Calculated properties

Sn8GaAlIn2P4 (No. 187) / PET-MAD-S 1.6 (machine-learned potential) / Voigt–Reuss–Hill shear modulus 13.56 GPa / Young's modulus E in the Hill approximation 37.27 GPa / C11 70.59 GPa / C12 41.98 GPa / C13 36.77 GPa / C33 73.74 GPa
BiSbTe3 (No. 10), two-dimensional crystal, 2 layers / PBE+D4 / cleaving energy 0.43 J m⁻²